Computed values

rev-vdW-DF2//r2SCAN+rVV10 gives the reaction MoO2Br2 → MoO2Br2* (between the inhibitors) at a full inhibitor layer of bis(dimethylamino)dimethylsilane (bound by SiMe2(NMe2)2 → SiC6H17N2* + ½ H2; 2.0 per nm²) on bare Mo(110) surface (1.54 nm² cell) (remark: not checked against measurements; the inhibitors move aside, over an unknown barrier; the top may be a constrained point on the way into the layer) a transition-state energy (relative to the separated reactants) of -0.90 eV.

optB88-vdW//rev-vdW-DF2 predicts that the reaction CH2* → CH* + H* on Si-terminated C49-TiSi2(021) (axes a < c < b) (remark: not checked against measurements) has a reaction energy (each species adsorbed separately) of -0.29 eV.

r2SCAN gives an O atom (bonded to 2 In, 1 Ga and 1 Zn; 2.67 Å from the defect) at an O vacancy holding one H (charge -1; as H on metal; the missing O was bonded to 1 In, 1 Ga and 1 Zn; nearest metals Ga at 1.8 Å, Zn at 2.1 Å, In at 2.3 Å, Zn at 2.9 Å and Zn at 3.2 Å) in low-density non-crystalline InGaZnO₄ (mass density 5.24 g/cm³) (remark: such values missed their lab check; a learned potential made the glass; it may ionize in a larger cell; metals trap two of the electrons, and in HSE06 such forms are almost never as stable as charge +1) a quadrupole coupling C_Q of ¹⁷O of 4.02 MHz and a field-gradient asymmetry η of 0.58.

LAK + Landauer transport predicts that the Cu(111) (A1)/Ru(0001) (A3) interphase boundary containing 6.8 C atoms nm⁻² (listed from the bottom up, matched at 13:12 surface cells, strained by up to 1.4%, each crystal's close-packed rows turned from the last one's by 16°) (remark: the same calculation in r2SCAN missed its lab check on sharp joins of pure metals; an idealized interface) has a specific resistance of 0.970 fΩ m², a mean electron reflection probability (incident from the lower Cu) of 47.4 %, a mean electron reflection probability (incident from the upper Ru) of 66.3 % and a Landauer conductance per area of 0.5855 ×10¹⁵ S/m².

HSE06//r2SCAN+rVV10 predicts that the rearranged, fluorinated (1̄11) surface of monoclinic HfO₂ with fluorine on it, after exchange of 0.8 oxygen atoms per square nanometer for 2 F each (1.31 nm² cell) (remark: a rebuilt layer, which a real surface needn't reach) has a highest occupied level of the slab's upper half (relative to vacuum) of -11.26 eV and a lowest unoccupied level of the slab's upper half (relative to vacuum) of -4.13 eV.

HSE06 gives an intact O₂ molecule in the interstitial space of amorphous In–Ga–Zn oxide (In/Ga/Zn = 2/1/1) (Fermi level at the conduction band minimum, against O2 gas) (remark: a learned potential made the glass; not checked against measurements, and a related check on crystals missed; without dispersion) a standard deviation over sites beside voids of the formation energy (charge 0) of 0.56 eV, a standard deviation over sites beside voids of the formation energy (charge -1) of 0.31 eV and a standard deviation over sites beside voids of the formation energy (charge -2) of 0.32 eV.

transition-state theory on optB88-vdW//r2SCAN+rVV10 (no better than guessing on published processes) gives the initial uptake of bis(tert-butylimido)bis(dimethylamido)molybdenum with no inhibitor on bare W(110) vs. amorphous Si₃N₄, NH₂ and NH densities 4.3 and 4.3 nm⁻² (precursor at 10 Pa) (remark: r2SCAN+rVV10 missed its lab check on sticking probabilities; first steps on ideal surfaces, not a film's selectivity; one patch of a glass that a learned potential made; the slab has a lower form; this approach missed its lab check on selectivity; uptake on W(110) may be too high) a log10 of the uptake rate on W(110) over that on Si3N4 (150 °C) of 2.8, a log10 of the uptake rate on W(110) over that on Si3N4 (250 °C) of 4.0 and a log10 of the uptake rate on W(110) over that on Si3N4 (350 °C) of 4.8.

ωB97M-V//ωB97X-D3(BJ) predicts that the gas-phase ligand exchange Ir(CH2CHCHCH2)Cp + AlH3 → IrH(CH2CHCHCH2) + AlH2Cp (remark: not checked against measurements; one step's saddle wasn't found in DFT) has a transition-state enthalpy at 298 K (relative to the separated reactants, singlet path, step 1 of 2) of 36.6 kJ/mol.

r2SCAN+rVV10 predicts that the reaction N-GaMe2* + NH3 → N-GaMe(NH2)* + CH4 (co-reactant's ligand exchange; following N-H* + GaMe3 → N-GaMe2* + CH4; the grafted Ga is bonded to one N and one NH2 of the surface) on β-Si₃N₄(0001) substrate with reactive-site densities of 6.0 NH₂/nm² and 6.0 NH/nm² (1.50 nm² cell) has a zero-point correction to the activation barrier (from the adsorbed state) of -0.18 eV, a zero-point correction to the transition-state energy (relative to the separated reactants) of -0.10 eV, a zero-point correction to the adsorption energy before reaction of 0.08 eV and a zero-point correction to the reaction energy (from the separated reactants to the separated products) of 0.00 eV.

rev-vdW-DF2 predicts that substitutional Ge at a lattice site 3.4 Å below the ferromagnetic Ni(100) surface (remark: this method missed its lab check on pure metals) has a substitution energy (Ge taken from solid Ge, Ni returned to ferromagnetic solid Ni) of -0.87 eV and a segregation energy (from the like site 5.2 Å deep, negative if this site is favored) of 0.02 eV.

r2SCAN predicts that Rh_ad on fcc Rh(100) (in a larger cell of 175 sites, ideal cut) (remark: not checked against measurements; may include the magnetism of the slab's underside; uses lower magnetic states in which it wasn't relaxed) has a formation energy (against the bulk) of 0.73 eV.

r2SCAN+rVV10 predicts that the band of the in-plane vibration of H bonded to three Ru (the higher in wavenumber of 2 such; one mode per cell) at the reacting site after the step NH3 → NH2* + H* (NH3 dissociates at a bond to H) on bare Ru(0001) (1.0 nm² cell) (remark: such values missed their lab check in r2SCAN+rVV10; the product may have lower forms) has a harmonic wavenumber of 858 cm-1 and a harmonic wavenumber with D in place of H of 609 cm-1.

ωB97M-V//ωB97X-D3(BJ) gives gaseous HfCl (name: hafnium monochloride) (remark: not checked against measurements; not a one-electron transition, so may not be a spectrum's first strong band) a vertical electron affinity of 0.30 eV.

scalar-relativistic MP2 predicts that a free pair of neutral calcium atoms (lowest electronic state found, relative to the separate atoms) (remark: not checked against measurements) has an interaction energy (0.2 Å apart) of 7784.2 eV, an interaction energy (0.3 Å apart) of 3305.4 eV, an interaction energy (0.35 Å apart) of 2266.8 eV, an interaction energy (0.4 Å apart) of 1612.7 eV, an interaction energy (0.45 Å apart) of 1178.8 eV and an interaction energy (0.5 Å apart) of 885.1 eV.

ωB97M-V//ωB97X-D3(BJ) gives the bimolecular oxidative-addition reaction between CuCl(g) and SiH₂Cl₂(g) producing CuH(SiHCl₂)Cl(g) a Eckart tunneling factor at the highest transition state (100 °C, triplet path) of 1, a Eckart tunneling factor at the highest transition state (200 °C, triplet path) of 1, a Eckart tunneling factor at the highest transition state (300 °C, triplet path) of 1 and a Eckart tunneling factor at the highest transition state (400 °C, triplet path) of 1.

a collision-limit estimate on ωB97M-V//PBE0-D3(BJ) predicts that the gas-phase reaction LaCp2(OEt) → LaCp2 + OEt (remark: not checked against measurements) has a log10 of an upper bound on the high-pressure rate constant in s⁻¹ (200 °C) of -34.4, a log10 of an upper bound on the high-pressure rate constant in s⁻¹ (300 °C) of -25.2 and a log10 of an upper bound on the high-pressure rate constant in s⁻¹ (400 °C) of -18.7.

HSE06 on r2SCAN geometries gives a Zn atom (bonded to 4 O; 2.88 Å from the defect) at interstitial H (charge -1; as a hydroxyl; nearest metals Zn at 2.3 Å, Ga at 2.4 Å, Zn at 2.9 Å, In at 2.9 Å and Ga at 3.0 Å) in amorphous multicomponent oxide with In, Ga and Zn cations in a mole ratio of 1:2:1 (remark: such values missed their lab check; a learned potential made the glass; metals trap two of the electrons, and in HSE06 such forms are almost never as stable as charge +1; includes a lasting rearrangement of the glass) a quadrupole coupling C_Q of ⁶⁷Zn of 25.7 MHz.

DD-RSH-CAM gives the point defect Li_{Mg} in rutile MgF₂ (remark: a lower state may be missing; a further charge may be stable; this method missed its lab check) a highest stable charge of 1 e and a lowest stable charge of -1 e.

r2SCAN+rVV10 predicts that the reaction Al* + 3 F* + 3 Ga(NMe2)3(g) → Al vacancy + Al(NMe2)3(g) + 3 GaF(NMe2)2(g) at a top Al atom (originally bonded to 3 F and 3 O) on fluorinated alpha-Al₂O₃(0001), 10.2 F/nm² (in a rebuilt form of the surface, 1.37 nm² cell) (remark: this method missed its lab check on which materials etch; the starting site has a lower form; the surface has many rebuilt forms, and lower ones may exist) has an overall reaction energy per atom removed of 5.70 eV.

PBEsol predicts that interstitial nitrogen impurity at the Σ5 (310)[001] symmetric tilt grain boundary of CsCl-type IrAl (one solute atom per 0.85 nm²) (remark: not checked against measurements) has a Rice-Wang change in the work of separation per solute atom (negative if embrittling) (solute left where the cleavage finds it) of 0.19 eV.

ωB97M-V//ωB97X-D3(BJ) predicts that gaseous Mo(PF3)5 (name: pentakis(trifluorophosphine)molybdenum) has a change in the cation's energy on relaxing from the neutral's geometry of -0.76 eV and a change in the anion's energy on relaxing from the neutral's geometry of -0.43 eV.

HSE06 ΔSCF on r2SCAN+rVV10 geometries gives an O atom (bonded to H and C, and to Ga of the surface) of intact adsorbed MeOH on pristine GaAs(110) (coverage 0.74 per nm²) (remark: not checked against measurements) a core-level O 1s binding-energy shift (relative to O bonded to H and C in gaseous MeOH) of -0.54 eV.

r2SCAN gives the Σ59 (7-13)[11-2] symmetric tilt grain boundary in fcc Ir a shortest Ir-Ir distance of 2.48 Å.

r2SCAN+rVV10 gives Te-doped tetragonal Hf₀.₅Zr₀.₅O₂ (P42/nmc) with 3.12% of the cation sites substituted (stress-free, one quasi-random Zr16Hf15TeO64 cell) a density of 8.184 g/cm³ and an effective polar phonon frequency of 176 cm-1.

scalar-relativistic MP2 predicts that a single gas-phase pair of neutral Si and Ca atoms (lowest electronic state found, head-on collision, by centre-of-mass energy) (remark: not checked against measurements) has a distance of closest approach (at 1 eV) of 2.112 Å, a distance of closest approach (at 3 eV) of 1.888 Å, a distance of closest approach (at 10 eV) of 1.517 Å, a distance of closest approach (at 30 eV) of 1.231 Å, a distance of closest approach (at 100 eV) of 0.951 Å and a distance of closest approach (at 300 eV) of 0.665 Å.

r2SCAN+rVV10 predicts that Hf₀.₅Zr₀.₅O₂ (polar orthorhombic Pca2₁) doped with Bi on 18.8% of the cation sublattice and charge-balanced by vacancies on 4.69% of O sites (stress-free, one quasi-random Hf13Zr13Bi6O61 cell, single domain, axis 1 the long one and 3 along the polarization as counted from fluorite) (remark: not checked against measurements) has an elastic constant C11 of 317 GPa, an elastic constant C22 of 302 GPa, an elastic constant C33 of 322 GPa, an elastic constant C23 of 127 GPa, an elastic constant C13 of 104 GPa and an elastic constant C12 of 141 GPa.

PBEsol ΔSCF on r2SCAN+rVV10 geometries predicts that a C atom (bonded to H and C, and to Si of the surface; one of 2 alike) of intact adsorbed C2H2 on bare Si(100), with buckled dimers (p(2×2)) (coverage 0.85 per nm²) (remark: not checked against measurements; less sure, as electrons probably drifted into a level that the hole pulls down) has a core-level C 1s binding-energy shift (relative to C bonded to H and C in gaseous C2H2) of -2.62 eV.

vdW-DF2 gives AsH₃ on the 0.5 ML threefold-O (2×1) precovered W(110) surface (coverage 0.88 per nm², reacted: split into AsH2 (on W) and H (on W), 1 As-H bond opened) (remark: not checked against measurements; other products may be lower) a reactive adsorption energy from the gas (negative if exothermic) of -0.74 eV.

r2SCAN+rVV10 predicts that a free-standing (100) film of 6 cation layers cut from rutile (P42/mnm) TiO2 (2×2 cell, with 2 × (O added as a peroxide) on each face per 54 Å² cell) (remark: not checked against measurements) has a polar displacement of the cations relative to the anions in the film's middle (in-plane magnitude) of 0.076 Å and a polar displacement of the cations relative to the anions in the film's middle (out-of-plane magnitude) of 0.000 Å.

r2SCAN predicts that an O atom (bonded to 3 In; 3.18 Å from the defect) at an O vacancy holding two H (charge +2; as one H on metal and a hydroxyl; the missing O was bonded to 4 In; nearest metals In at 1.9 Å, In at 2.2 Å, In at 2.3 Å, In at 2.5 Å and In at 3.7 Å) in amorphous In₂O₃ (remark: such values missed their lab check; a learned potential made the glass) has a quadrupole coupling C_Q of ¹⁷O of 4.97 MHz and a field-gradient asymmetry η of 0.07.

transition-state theory on ωB97M-V//r2SCAN+rVV10 predicts that the reaction O-H* + InMe2(dmp) → O-InMe(dmp)* + CH4 (first ligand exchange; dmp = 3-dimethylaminopropyl) on hydroxylated β-Ga₂O₃(010) with 5.8 terminal and 5.8 bridging OH/nm² (1.37 nm² cell) (remark: r2SCAN+rVV10 missed its lab check on barriers; a higher saddle may lie on the way; a lower path may exist) has a log10 of the rate constant of crossing the barrier in s⁻¹ (from the adsorbed state, 100 °C) of 0.8, a log10 of the rate constant of crossing the barrier in s⁻¹ (from the adsorbed state, 200 °C) of 3.1, a log10 of the rate constant of crossing the barrier in s⁻¹ (from the adsorbed state, 300 °C) of 4.7 and a log10 of the rate constant of crossing the barrier in s⁻¹ (from the adsorbed state, 400 °C) of 5.8.

optB88-vdW//rev-vdW-DF2 predicts that Al(CH₃CH(CH₂)CH₃)2Br on Al/Sc-terminated Al₃Sc(111) (remark: the same calculation in rev-vdW-DF2 missed its lab check on binding energies) has a harmonic free energy of adsorption at 10 Pa (200 °C) of -0.57 eV, a harmonic free energy of adsorption at 10 Pa (300 °C) of -0.27 eV and a harmonic free energy of adsorption at 10 Pa (400 °C) of 0.03 eV.